Calculated properties

A nearest-neighbor C_Si–B_Si pair in beta-Si3N4 (global-minimum configuration found for each charge state) was studied in DFT-HSE06 (remark: its two charges lie on unlike sites or axes; not checked against measurements), where its transition level above valence band (+1/0) equals 0.59 eV, its pressure coefficient of the transition level's height above the valence band (+1/0) equals -8 meV/GPa and its pressure coefficient of the transition level's depth below the conduction band (+1/0) equals 21 meV/GPa.
Within HSE06 + a hydrogenic model with r²SCAN's band mass, interstitial Zn in cubic SrTiO3 (Pm-3m) (remark: a lower state may be missing; the host's gap is unsure; this method missed its lab check) is found to have a transition level above valence band (+2/+1) of 3.33 eV, a transition level below conduction band (+2/+1) of 0.00 eV, a transition level above valence band (+1/0) of 3.33 eV and a transition level below conduction band (+1/0) of 0.00 eV.
an Ga atom inserted into amorphous Si4O5N2 (most stable site in each amorphous cell, cell-averaged) was studied in HSE06 on r²SCAN geometries (remark: not checked against measurements; a learned potential made the glass; charge or spin leaves the guest in some cells), where its transition level above valence band (+3/+2) equals 0.55 eV and its transition level above valence band (+2/+1) equals 0.83 eV.
Within r²SCAN with HSE06 band edges, a H_i center in zircon-type ZrSiO4 (remark: a lower state may be missing; the host's gap may be too narrow) is found to have a transition level above valence band (+1/-1) of 4.63 eV and a transition level below conduction band (+1/-1) of 1.81 eV.
F substitutional at the S site of freestanding single-layer 1T-ZrS2 was studied in DFT-HSE06 (remark: a shallow level, mostly set by the cell's size; depends on the cell's size; such values missed their lab check), where its transition level above valence band (+1/0) equals 1.84 eV, its transition level below conduction band (+1/0) equals 0.21 eV and its transition level relative to the vacuum level (+1/0) equals -5.27 eV.
Within G0W0@r²SCAN + r²SCAN relaxation energies, a Si_O center in cubic Y2O3 (Ia-3, #206) (remark: the host's gap may be too narrow; not converged with the cell's size; not checked against measurements) is found to have a transition level above valence band (0/-2) of 5.17 eV.
Within DD-RSH-CAM, P on Se's site in monoclinic As2Se3 (P21/c) (on the 4e site with 2 As neighbours at a mean 2.41 Å) (remark: this method missed its lab check) is found to have a transition level above valence band (+1/-1) of 1.05 eV and a transition level below conduction band (+1/-1) of 1.14 eV.
freestanding 2H-WS2 (monolayer, 4% biaxial tensile strain) with one S interstitial inside the sheet was studied in DFT-HSE06 (remark: the same atoms are lower as another defect; an unsure charge correction; such values missed their lab check), where its transition level above valence band (0/-2) equals 1.86 eV, its transition level below conduction band (0/-2) equals -0.48 eV and its transition level relative to the vacuum level (0/-2) equals -4.03 eV.
A vacancy of Ca next to a vacancy of F in CaF2 (Fm-3m) (in its lowest form at each charge) was studied in DFT-HSE06 (remark: not checked against measurements), where its transition level above valence band (-1/-2) equals 8.90 eV.
a-In-Ga-Zn-O (In:Ga:Zn = 3:1:1) containing an O_i defect (site relaxing to a peroxide at q = 0, with O–Zn = 1.97 Å and O–Ga = 2.04 Å on one O, O–In = 2.09 and 2.19 Å on the other) was studied in DFT-r2SCAN (remark: a learned potential made the glass; not checked against measurements, and a related check on crystals missed; one site in one model), where its transition level above valence band (0/-2) equals 0.85 eV.
Within DFT-HSE06, an O_i center in m-HfO2 (spin-polarized, total moment 1 μB at charge state +1 and 0 μB at charge state 0) is found to have a transition level above valence band (+1/0) of 0.93 eV and a transition level below conduction band (+1/0) of 4.79 eV.
Within rev-vdW-DF2, a vacancy of Bi in free-standing monolayer BiOCl (remark: a carrier spreads over the cell; such values missed their lab check) is found to have a transition level above valence band (-1/-2) of 0.92 eV, a transition level below conduction band (-1/-2) of 1.83 eV and a transition level relative to the vacuum level (-1/-2) of -6.74 eV.